With r2SCAN+rVV10 on rev-vdW-DF2 geometries, we obtain for an ordered monolayer of the carboxylic acid C13H10O2 (R-COOH → RCOO* + ½ H2, R = biphenyl-4-yl) on bare Ag(111) surface (coverage 3.47 molecules nm⁻², 1 per surface cell) (remark: this kind of calculation missed its lab check; such changes were mostly too negative) a coating-induced work function change of -0.33 eV.

Calculations on the etch step NF3(g) → 2 F (each on 1 W) + NF (on 1 W) (NF3 breaking its N-F bond) on bare tetragonal W2N(001), of the β-Mo2N type (1.46 nm² slab cell) with RPBE//r2SCAN+rVV10 (remark: not checked against measurements; its electronic state is in doubt; the surface is metastable, as it has a lower form) yield a reaction energy ΔEr from the isolated reactants to the product of -7.14 eV.

Calculations on interstitial Cl diffusion in niobium trialuminide in I4/mmm (direction of maximum diffusivity, lying in (001), in 1 bar HCl + 1 bar H2, extrapolated from the dilute limit ignoring compound formation) with RPBE + harmonic transition-state theory on rescaled r2SCAN geometries and vibrations (remark: not checked against measurements) yield a log₁₀[Φ/(atoms m⁻¹ s⁻¹)] at 100 °C of -74.1, a log₁₀[Φ/(atoms m⁻¹ s⁻¹)] at 400 °C of -33.3 and a log₁₀[Φ/(atoms m⁻¹ s⁻¹)] at 800 °C of -14.3.

With r2SCAN+rVV10 on rescaled r2SCAN geometries, we obtain for interstitial P diffusion in tantalum disilicide in P6222 (via a kick-out step in which P replaces a lattice Si atom) (remark: not checked against measurements) an activation barrier for 3D migration neglecting zero-point vibrational energy of 0.94 eV and a migration energy Em for three-dimensional diffusion including r2SCAN ZPE of 0.92 eV.

With harmonic transition-state theory on r2SCAN+rVV10//rev-vdW-DF2, we obtain for the reaction CH2N* → HCN* + H* on Al/Cu-terminated θ-CuAl2(101) (remark: the same calculation in rev-vdW-DF2 missed its lab check on barriers) a log10 of the forward rate constant in s⁻¹ at 200 °C of 2.0, a log10 of the forward rate constant in s⁻¹ at 300 °C of 4.0, a log10 of the forward rate constant in s⁻¹ at 400 °C of 5.4 and a lg(k_rev/s⁻¹) at 300 °C, site-normalised, unit coverages of 6.3.

With RPBE//r2SCAN+rVV10, we obtain for the reaction SnH2* → SnH* + H* (decomposition of an adsorbed fragment; the group's H moves to a surface Ge atom that is two bonds from its site) bridging the two atoms of one dimer (Ge and Ge) on otherwise clean Ge(001)-(2×1) surface (in-plane supercell area 2.56 nm²) (remark: r2SCAN+rVV10 missed its lab check on barriers) a forward activation energy of 0.42 eV and a reverse barrier of 1.31 eV.

With RPBE//r2SCAN+rVV10, we obtain for the etch step *Ta + *OH + HF(g) + NH3(g) → *Ta-F + H2O(g) + NH3(g) (HF turning OH into H2O, with NH3 as the proton's relay) on amorphous Ta2O5 with 4.7 OH per nm² (at a site with one Ta that starts bonded to O at 1.88, O at 1.89, O at 1.90, O at 1.91 and O at 2.05 Å, 1.27 nm² cell) (remark: not checked against measurements; one patch of a glass that a learned potential made; the surface is metastable, as it has a lower form) a simultaneous adsorption energy of both reactant molecules (below zero when bound) of -0.98 eV, a ΔE (separated reactants → separated products) of -0.49 eV, an overall reaction energy at the best site identified (reactants and products both separated) of -0.61 eV and a ΔE_rxn from isolated reactants to adsorbed products (before desorption) of -1.21 eV.

With DFT-HSE06, we obtain for Ir on Hf's site in HfSiO4 in I41/amd (remark: this charge state isn't settled) a d_min(Ir–O), q = 0 of 1.97 angstrom, a displacement of Ir from the lattice site in charge state 0 of 0.48 angstrom, a d_min(Ir–O), q = -1 of 2.01 angstrom, a displacement of Ir from the lattice site in charge state -1 of 0.48 angstrom, a d_min(Ir–O), q = -2 of 2.08 angstrom and a displacement of Ir from the lattice site in charge state -2 of 0.45 angstrom.

Calculations on the recoil ejection of C from the surface of free-standing single-layer graphene (one run with a 22.07 eV kick on the outermost C, bonded to the surface by 3 C-C bonds, 25° from the outward normal at a random open azimuth, 3.91 nm² surface cell at 0 K) with r2SCAN molecular dynamics yield a kinetic energy of C along the surface normal at t = 3.43 fs of 16.02 eV, a kinetic energy of C along the surface normal at t = 6.77 fs of 12.09 eV, a kinetic energy of C along the surface normal at t = 10.79 fs of 8.14 eV, a kinetic energy of C along the surface normal at t = 14.86 fs of 5.72 eV, a kinetic energy of C along the surface normal at t = 20.75 fs of 3.78 eV and a kinetic energy of C along the surface normal at t = 27.84 fs of 2.68 eV.

Calculations on a single S adatom on Os(0001) with transition-state theory on RPBE with r2SCAN+rVV10's prefactor (remark: the same calculation in r2SCAN+rVV10 missed its lab check on barriers) yield a surface-diffusion hop rate per path, lowest-barrier direction, 25 °C of 1500 s⁻¹, a surface-diffusion hop rate per path, lowest-barrier direction, 100 °C of 130000 s⁻¹, a surface-diffusion hop rate per path, lowest-barrier direction, 250 °C of 2.1e+07 s⁻¹ and a surface-diffusion hop rate per path, lowest-barrier direction, 400 °C of 3.6e+08 s⁻¹.

With rev-vdW-DF2, we obtain for PF adsorbed on the (100) facet of NiAl with Al as the terminating layer (remark: this method missed its lab check; some starts fell apart, so it may be short-lived) an E_form (ref. HF(g), PH3(g), H2(g)) of -2.27 eV.

With DFT-r2SCAN, we obtain for Cr migration by the interstitial mechanism in HfO2 in Pca21 (path: the lowest for long-range travel along one line, charge 0) (remark: a change of spin could lower the barrier; the supercell may bias an open shell's anisotropy; not checked against measurements) a minimum eigenvalue of ΔPij = Pij(saddle) − ⟨Pij(ground state)⟩, averaged over orientations, P being the elastic dipole tensor (positive for expansion) of -3.3 eV, a middle principal value of the elastic dipole difference between the transition state and the orientational average of the ground state, positive for expansion of 6.8 eV and a maximum eigenvalue of the elastic dipole difference P_saddle − ⟨Pgs⟩, with ⟨ ⟩ the average over orientations (positive = expansive) of 20.2 eV.

With r2SCAN+rVV10, we obtain for AgTaO3 with the perovskite structure (R-3c, cell relaxed at zero pressure, pseudocubic frame with a ≤ b ≤ c) (remark: this method missed its lab check; the soft mode is very sensitive to the pseudopotentials) a soft-mode fraction of the ionic dielectric constant along a of 0.26, a fractional soft-mode contribution to ε_ion along b of 0.26 and a soft-mode fraction of the ionic dielectric tensor component ε_ion,cc of 0.26.

Calculations on Hf replacing Mg in rocksalt magnesium monoxide (charge 0, spin 1, about C2h symmetry, nucleus: O with 6 Mg at 2.10 to 2.11 Å, 3.64 Å from the atom with the most spin, mean of 4 alike) with DD-PBE0 on HSE06 geometries yield a Fermi contact hyperfine coupling a_iso of ¹⁷O of -4.60 MHz, an A_dip(¹⁷O) (A∥ = A_iso + 2A_dip) of -0.41 MHz, a ¹⁷O quadrupole coupling constant of 0.18 MHz and a local spin population from Voronoi analysis of 0.008 electrons.

Calculations on the reaction TiCpCl3* → TiCpCl2* + Cl* on Si-terminated C54-TiSi2(111) precovered with 5.1 I per nm² (slab cell with a surface area of 1.36 nm²) with optB88-vdW//rev-vdW-DF2 (remark: the same calculation in rev-vdW-DF2 missed its lab check on clean surfaces' barriers; it binds differently on the clean surface) yield a change in apparent activation energy relative to the clean surface, both measured from the gas phase of 0.00 eV.

With PBE0-D3(BJ) on r2SCAN+rVV10 geometries, we obtain for the reaction Si-CH3 + HBr → Si-Br + CH4 of one molecule with one Si-CH3 bond in low-k organosilicate glass (SiCOH) with a 1:1 CH3:Si ratio (Si22C22O33H66 supercell) (at a representative bond of 1.84 Å, the attacked Si has O at 1.62, 1.63 and 1.63 Å and C at 1.84 Å, the leaving C has 3 H and 1 Si at angles of 111°, 111°, 111° to the bond) (remark: not checked against measurements; the glass is a bond-switching model) a pre-reactive complex energy relative to the separated reactants (free molecule and empty glass) of -0.10 eV.

Calculations on Pt replacing Y in rhombohedral yttrium oxide fluoride in R-3m with DFT-HSE06 (remark: spin-orbit coupling matters here, and is left out; less sure for a partly filled d or f shell; the host's gap may be too narrow) yield a charge-state transition level (-/3-) referenced to the VBM of 4.63 eV and a charge-state transition level (-/3-) under the CBM of 2.01 eV.

Calculations on the reaction SiH3CH3* → CH3* + SiH3* on Si-terminated MnP-type RhSi(011) (axes b < a < c) precovered with 4.4 CH2CHCH2 per nm² (slab cell with a surface area of 1.58 nm²) with rev-vdW-DF2 (remark: the barrier may be too high, as the path starts above the reactants' lowest state; the layer rearranges into a higher form than its reference, and a lower one may exist) yield a C-Si bond length in the transition state (breaking bond) of 2.37 angstrom, a ν_imag of the transition state (magnitude, slab frozen) of 411 cm⁻¹, a net Bader charge of the adsorbate at the transition state of 0.06 e and a ZPVE correction to the forward barrier height of -0.07 eV.

With DFT-HSE06, we obtain for a Ga vacancy with added 2 H near the interface of Si3N4 on the polar faces of Al0.25Ga0.75N (in Al0.25Ga0.75N, 3.2 Å from the metal-polar Al0.25Ga0.75N(0001)/Si3N4 interface (no. 1)) (remark: one site in one model; this method missed its lab check) a (+2/+1) charge transition level above the VBM of Al0.25Ga0.75N of 0.31 eV, a (+1/0) charge transition level above the VBM of Al0.25Ga0.75N of 0.51 eV and a (0/-1) charge transition level above the VBM of Al0.25Ga0.75N of 1.51 eV.

Calculations on a Ga atom (bonded to 4 O; to 5 O without the defect; 2.17 Å from the defect) at an O vacancy (charge +2; the missing O was bonded to 2 Ga and 2 Zn; nearest metals Ga at 2.2 Å, Zn at 2.4 Å, Zn at 2.5 Å, Ga at 2.6 Å and Ga at 3.2 Å) in amorphous gallium-zinc oxide (1:1 Ga:Zn) with DFT-r2SCAN (remark: such values missed their lab check; a learned potential made the glass) yield a ⁷¹Ga C_Q of -10.7 MHz and a quadrupolar asymmetry of 0.72.

Calculations on gaseous W(iPr-amd)(C3H7N)Cl3 (C3H7N has SMILES CC(C)[N-2]) (from the P21/c crystal, 8 f.u. per primitive cell, disorder replaced by an ordered model) with rev-vdW-DF2 yield an electric dipole moment of 5.65 D, a d_avg(W–Cl) of 2.359 angstrom and a d_avg(W–N) of 2.027 angstrom.

Calculations on the 84 O atoms in amorphous In-Zn oxide (In:Zn = 1:2) (defect-free, quenched sample 7) with DFT-r2SCAN (remark: not checked against measurements; a learned potential made the glass) yield a mean O 1s core-level binding-energy shift in the initial-state approximation for the 6 sites coordinated by 2 In and 1 Zn, referenced to the mean of all O sites of -0.19 eV, a mean O 1s core-level binding-energy shift in the initial-state approximation for the 27 sites coordinated by 2 In and 2 Zn, referenced to the mean of all O sites of -0.01 eV, a mean O 1s core-level binding-energy shift in the initial-state approximation for the 3 sites coordinated by 2 In and 3 Zn, referenced to the mean of all O sites of 0.16 eV, a mean O 1s core-level binding-energy shift in the initial-state approximation for the 7 sites coordinated by 3 In and 1 Zn, referenced to the mean of all O sites of -0.06 eV, a mean O 1s core-level binding-energy shift in the initial-state approximation for the 3 sites coordinated by 3 In and 2 Zn, referenced to the mean of all O sites of -0.06 eV and a mean O 1s core-level binding-energy shift in the initial-state approximation for the 28 sites coordinated by 1 In and 3 Zn, referenced to the mean of all O sites of 0.07 eV.

Calculations on Sb on Ga's site in CuAu-I ordered InGaAs2 in P-4m2 (an ordered alloy, in its lowest form at each charge) with DFT-HSE06 (remark: a charge isn't stable at this strain; not checked against measurements) yield an E_form(ε_biax = +2%) − E_form(ε_biax = 0), (001) plane, q = +1, EF = EV of -216 meV.

With DD-r2SCAN, we obtain for Sn replacing Ga adjacent to a Ga vacancy in zincblende gallium monoarsenide in F-43m (most favourable atomic arrangement for each defect charge) an Ω_rel for q = -2 with EF at the valence-band maximum of -4.3 Å³, a relaxation volume at charge -2, Fermi level at the bottom of the conduction band of -40.8 Å³, a min. slope of formation energy vs. (001) biaxial tensile strain across orientational variants of the defect, q = -2, EF = VBM of 21 meV/%, a maximum dE_f/dε over defect orientations for biaxial tensile strain in the (001) plane, q = -2, EF at the VBM of 28 meV/%, a strain derivative of the defect formation energy for uniaxial stress along [110] (tensile strain positive), charge state -2, EF at the VBM, minimum over defect orientations of 6 meV/% and a max. dE_f/dε over orientations (uniaxial stress ∥ [110], tensile ε > 0, q = -2, EF = E_VBM) of 16 meV/%.

Calculations on the reaction Sn-O-H* + SiH(NMe2)3 → Sn-O-SiH(NMe2)2* + HNMe2 (next cycle's ligand exchange; following O-H* + SnCl4 → O-SnCl3* + HCl and then O-SnCl3* + H2O → O-SnCl2(OH)* + HCl and then O-SnCl2(OH)* + H2O → O-SnCl(OH)2* + HCl and then O-SnCl(OH)2* + H2O → O-Sn(OH)3* + HCl; the grafted Sn is bonded to one O and one OH of the surface) on hydroxylated α-cristobalite SiO2(101) (single silanols, 4.9 OH/nm²) (A_cell = 1.63 nm²) with HSE06-D3(BJ)//r2SCAN+rVV10 with a ωB97M-V cluster correction (remark: r2SCAN+rVV10 missed its lab check on barriers; a lower path may exist; the barrier may be largely the molecule's release from another site; the starting surface has a lower form) yield an activation energy from the adsorbed state of 0.49 eV, a barrier height measured from the separated reactants of -0.63 eV, a reverse barrier from the adsorbed products of 1.44 eV and a largest energy rise from any state to any later state along the reaction coordinate, including product desorption of 0.73 eV.

With r2SCAN+rVV10, we obtain for 6-atom Pd cluster on CH3-covered Si(111) with full coverage of one CH3 on each top-layer Si atom (lowest total energy among the structures sampled, no cluster-surface reaction) (remark: this method missed its lab check; may include a change of the surface itself; an atom lies within the surface; includes a change of depth between the clusters; rests on an intact structure that is metastable against reacting with the surface) a ΔE of fission into supported clusters of size 4 and 2 of -7.53 eV.

With binary-encounter-Bethe (BEB) theory on G0W0 levels//ωB97X-D3(BJ), we obtain for gaseous GeF2Cl (name: chlorodifluorogermyl radical) (remark: not checked against measurements) an electron kinetic energy at the ionisation cross-section peak (E_peak) of 87 eV.

Calculations on fluorine substituting for oxygen in amorphous indium gallium oxide with In:Ga = 2:1 (on a fourfold-coordinated O site with Ga (1.92, 1.93 Å) and In (2.12, 2.17 Å) neighbors in the defect-free host) with DFT-r2SCAN (remark: a learned potential made the glass; not checked against measurements; one site in one model) yield a Fermi level, counted upwards from the conduction band minimum, at which the ion takes two electrons and parts into a neutral O vacancy and a distant ion (charge +1) of 1.03 eV.

With DFT-r2SCAN, we obtain for a Zn atom (bonded to 4 O at 1.89 to 2.09 Å) in amorphous indium-zinc oxide (1:5 In:Zn) (pristine, quenched model 5) (remark: such values missed their lab check; a learned potential made the glass) a ⁶⁷Zn quadrupole coupling constant (C_Q) of -21.6 MHz and a quadrupolar asymmetry of 0.73.

With DD-r2SCAN, we obtain for Ga replacing Si adjacent to H in an interstitial position in zincblende Si0.5Ge0.5 (ordered alloy, total magnetic moment 1 μB for q = -1 and 0 μB for q = -2, metastable configuration for q = -1) (remark: one charge is never the lowest (negative U); the pair isn't bound at some charges; depends on the cell's size) a ΔQ (-1/-2) of 1.60 amu^½ Å and a largest shift in atomic position between the relaxed -1 and -2 charge states of 0.14 angstrom.

Calculations on a surface O atom (bonded to 3 Al, and to B of the adsorbate; level with the adsorbate-free surface's top heavy atom) beside intact adsorbed BH3 on bare α-Al2O3(0001) (coverage 0.73 per nm²) with r2SCAN on r2SCAN+rVV10 geometries yield a ground-state partial charge on O from Bader analysis of -1.66 e and an atoms-in-molecules (AIM) charge on O with the core vacancy present and its charge counted of -0.96 e.

With transition-state theory on r2SCAN+rVV10, we obtain for the reaction InMe2* → InMe* + Me* (further dissociation; following InMe3 → InMe2* + Me*; the grafted In is bonded to one N of the surface) on pristine TiN(100) surface (in-plane supercell area 1.16 nm²) (remark: not checked against measurements; its electronic state is in doubt; the reference surface relaxed to a lower form) a lg(k/s⁻¹) at 100 °C of 11.0, a lg(k/s⁻¹) at 200 °C of 11.4, a lg(k/s⁻¹) at 300 °C of 11.6 and a lg(k/s⁻¹) at 400 °C of 11.7.